Calculated properties

Formula, Space group, Case, Functional, Result
V4Zn5, I4/mmm, face: (0 0 1), "r²SCAN, with faces that a learned potential relaxed and DFT didn't", formation energy of a 5 nm nanoparticle from MLIP-relaxed slabs (no DFT relaxation) 0.134 eV/atom
Sc2NiIr5B2, P4/mbm, "(311) slab, spin polarization neglected", r2SCAN meta-GGA, WF 4.5 eV